First-principles data

When NiCuF4 (space group Cmmm) is calculated with PBE (remark: doubtful), the density of states within about 0.2 eV of the Fermi level is 0.598 states/eV per atom, the spin polarisation near the Fermi level is 93.25 % and the largest spin moment on one atom is 1.557 μB.